r²SCAN with HSE06 band edges run on InAlP2 (space group P-4m2), Ni on In's site, in the growth that favours it most, with chemical potentials relative to the elements of -0.66 eV for Ni and -0.45 eV for In (remark: an unsure finite-size correction; not checked against measurements) finished: formation energy with Fermi level at valence band top (charge -3) = 7.24 eV
PBEsol on HSE06 geometries run on monoclinic HfO2 (space group P21/c), In on Hf's site next to N on O's site, charge -1, spin 1/2, on the O site with 3 Hf at a mean 2.08 Å, about C1 symmetry, nucleus: In with 1 N at 2.11 Å and 5 O at 2.11 to 2.26 Å, part of the defect, 2.11 Å from the atom with the most spin (remark: this charge is never the stable one) finished: quadrupole coupling eQVzz/h of ¹¹⁵In = -173 MHz, net spin on the atom (in its Voronoi cell) = -0.001 electrons
r²SCAN+rVV10 run on shorted capacitor of wurtzite Al0.67Sc0.33N (0001) on Mo(110) and under Ru(0001), 8 cation planes thick, ordered alloy with zigzag chains of the rarer cation, bcc Mo and hcp Ru strained to fit the film, abrupt single-domain model, polarized away from the top interface, planes counted from the interface that the polarization points away from (remark: not checked against measurements) finished: out-of-plane polar cation-anion offset in cation plane 7 = 0.50 Å, out-of-plane polar cation-anion offset in cation plane 8 = 0.53 Å
PBEsol on HSE06 geometries run on beta-Ga₂O₃, (Li_Ga + Ti_Ga) complex, charge 0, spin 1/2, on the Ga site with 4 O at a mean 1.84 Å and the Ga site with 6 O at a mean 2.00 Å, about C1 symmetry, nucleus: Ga with 4 O at 1.82 to 1.86 Å, 3.3 Å from the atom with the most spin (remark: the isotropic part lacks core polarization) finished: isotropic ⁶⁹Ga hyperfine coupling a = -23.1 MHz, axial ⁶⁹Ga hyperfine coupling b (A∥ = a + 2b) = 0.69 MHz
transition-state theory on RPBE with r²SCAN+rVV10's prefactor run on single Ta atom adsorbed on the Cu(100) surface at a biaxial tensile strain of 3% (remark: not checked against measurements; the adatom is metastable, as it's lower once it enters or rearranges the surface; functionals disagree on its spin) finished: rate per path of hopping in the easiest direction (25 °C) = 4.4 s⁻¹, rate per path of hopping in the easiest direction (100 °C) = 1000 s⁻¹, rate per path of hopping in the easiest direction (250 °C) = 490000 s⁻¹, rate per path of hopping in the easiest direction (400 °C) = 1.5e+07 s⁻¹
r²SCAN-D4/SMD//B3LYP-D4 run on Ge-Ge bond oxidation of GeH₂(OH)-GeH₃ (germanium cluster model) by peracetic acid with HF in aqueous solution, 1 mol dm⁻³ preassociated etchant, 3 further water molecules treated explicitly, oxidation in more than one elementary step (remark: this method missed its lab check; the change with temperature is unreliable; ωB97M-V's barriers for Ge and SiGe are far above those from measured etch rates) finished: log10 of the Eyring rate per bond in s⁻¹ (80 °C, 1 mol/L of preassociated etchant) = 1.8
r²SCAN run on TiSi₂ (space group Cmcm), diffusion of interstitial Ar, Ar kick-out mechanism on the Si sublattice, rate-limiting saddle for [001] diffusion, 2 Ti and 8 Si around Ar, host Si relaxed off-site (remark: rough, from a coarse k-mesh) finished: relaxation volume = 35.0 Å³
HSE06 on r²SCAN geometries run on amorphous phase of In-Ga-Zn-O with 3:1:1 cation stoichiometry, H atom (of a hydroxyl; nearest O at 0.968 and 2.17 Å; its O has Zn at 2.10 Å (which has 5 O), In at 2.21 Å (4 O), In at 2.30 Å (6 O)) at interstitial H (charge -1; as a hydroxyl; nearest metals Zn at 2.4 Å, Zn at 2.7 Å, In at 2.7 Å, In at 2.9 Å and In at 2.9 Å) (remark: such values missed their lab check, which had only other elements; a learned potential made the glass; metals trap two of the electrons, and in HSE06 such forms are almost never as stable as charge +1; includes a lasting rearrangement of the glass) finished: quadrupole coupling C_Q of ²H = 0.293 MHz, field-gradient asymmetry η = 0.01
LAK on r²SCAN geometries run on amorphous In-Zn oxide (In:Zn = 1:1), O atom (bonded to 3 In and 1 Zn at 1.89 to 2.23 Å), defect-free, quenched sample 5 (remark: such values missed their lab check; a learned potential made the glass) finished: quadrupole coupling C_Q of ¹⁷O = -2.20 MHz
transition-state theory on RPBE//r²SCAN+rVV10 run on otherwise H-covered InN(0001), reaction Ga(C2H5)3(g) + NH2* → NH(Ga(C2H5)2)* + C2H6(g) (exchange with a surface group; the two bonds swap partners) at a surface In atom, H on three top atoms in four, a neighbouring In bears H, 1.30 nm² cell (remark: not checked against measurements; a higher saddle may lie on the way; a lower path may exist; the saddle covers only a later part of the step; the surface rearranged as it relaxed) finished: log10 of the rate constant of crossing the barrier in s⁻¹ (from the start of the path, 400 °C) = 0.8, log10 of the rate constant of crossing the barrier in s⁻¹ (from the start of the path, 550 °C) = 3.1, log10 of the rate constant of crossing the barrier in s⁻¹ (from the start of the path, 700 °C) = 4.6
r²SCAN run on vacancy-compensated Ba-doped Pca2₁ HfO₂, Ba on 6.25% of cation sites and vacancies on 3.12% of O sites, (111)-oriented film at +2% biaxial strain, single Hf₃₀Ba₂O₆₂ special quasirandom structure (remark: not checked against measurements; the polar phase is strongly distorted) finished: mean static permittivity (at fixed strain) = 33.3, static permittivity normal to the film (at fixed strain) = 31.1, mean optical permittivity = 4.62, static permittivity along the long axis a (at fixed strain) = 22.2, static permittivity along b (at fixed strain) = 28.5, static permittivity along the polar axis c (at fixed strain) = 49.3
PBEsol on rescaled r²SCAN geometries run on TiTaN2 (space group I41/amd), F trapped at a vacancy of Ti, F next to 6 N and 2 Ta and 1 Ti, including the vacancy's formation, F taken from HF with release of H2, removed Ti referred to the pure element (remark: not checked against measurements; the real crystal is probably full of vacancies, unlike this ideal one) finished: solution energy (without zero-point energy) = 5.01 eV, solution energy (with zero-point energy from r2SCAN) = 4.97 eV